Ru2RhAl3 (P4/mmm), Au substituting for Rh, 1 in 4; r2SCAN+rVV10; substitution energy 1.11 eV
PbTi3O7 (P2_1/m), In-on-Pb substitution, 1 in 4; AM05 (remark: doubtful); net spin moment of the cell 0.096 μB; largest spin moment on one atom 0.042 μB
LaAu2GaSi (P4/nmm), neutral Ga-on-La antisite, 40-atom cell; OFR2; density of states within about 0.4 eV of the Fermi level 0.400 states/eV per atom
IrRh2, film with its surfaces parallel to the (001) planes, about 11 Å thick, with Cu for the outermost Ir; LDA; density of states within about 0.2 eV of the Fermi level 1.373 states/eV per atom